DFT results

* orthorhombic PtSi [Pnma], (010)-oriented surface, slab thickness = 9.0 Å: DFT-PBE vacuum work function 4.97 eV; vs measured: PtSi (Pnma): work function 5.4 eV (approximate mid-value of reported values)
* In [I4/mmm], (100)-oriented surface, slab thickness = 6.7 Å: DFT-PBEsol (remark: doubtful) density of states within about 0.2 eV of the Fermi energy 0.504 states/eV per atom
* Sn₃Se₂Te [P-3m1], Sb_Te defect, substitution level 1/4: PET-OMAD-S (machine-learned potential) substitutional energy 0.73 eV
* RbKSr₆ [P-6m2]: DFT-r2SCAN calculated E_gap 0.00 eV
* InGa₃Se₄ [P2₁/m], 2D slab, number of layers: 1: PBEsol+D3(BJ) (remark: doubtful) ionization energy 5.59 eV
* Fe₃Ni₂ [Immm], (001)-oriented surface, slab thickness = 6.6 Å: DFT (LDA) density of states within about 0.2 eV of the Fermi energy 1.186 states/eV per atom, degree of spin polarisation around EF -41.81 %, highest spin moment of any atom 2.461 Bohr magnetons
* ThRu2Ge2 [I4/mmm]: DFT (LDA) density of states within about 0.2 eV of the Fermi energy 0.487 states/eV per atom
* HfTe₂, V_Hf⁰ defect in a sheet, Te-rich limit, 36-atom supercell: DFT-PBEsol E_form 2.16 eV
* ScCd₃ [P6₃/mmc], (0001)-oriented surface, slab thickness = 7.2 Å: PET-OMat-S (machine-learned potential) surface formation energy 0.82 J/m²
* Sr₂PbBaHF₇ [Pm]: DFT-PBEsol mixing enthalpy with respect to Amm2 Sr₃BaHF₇ and Amm2 Pb₃BaHF₇ -12.55 meV atom⁻¹
* PdPt₃Ge₂Si₂ [Pm]: DFT-r2SCAN density of states within about 0.4 eV of the Fermi energy 0.242 states/eV per atom
* Ta [Im-3m], Mo_Ta defect, substitution level 1/32: PET-OMAD-S (machine-learned potential) substitutional energy -0.39 eV
* diamond cubic Si [Fd-3m], (001) surface, 20.4 Å film, hydrogen-capped: MACE-MPA-0 (machine-learned potential) surface energy referenced to the bulk and molecular H₂ 0.525 J/m²
* Hg₂SiO₄ [Fddd], Al_Si defect, substitution level 1/4: PBE+D3(BJ) (remark: doubtful) net spin magnetic moment per cell 0.326 Bohr magnetons, highest spin moment of any atom 0.029 Bohr magnetons
* Pb₂ZrTiO₆ [Amm2], (010)-oriented surface, slab thickness = 8.0 Å: DFT-PBE surface formation energy 0.60 J/m²
* CdO [Fm-3m], P substituting for O, 1 in 16: DFT (LDA) (remark: doubtful: it includes the strain energy of another functional's geometry) substitutional energy 4.48 eV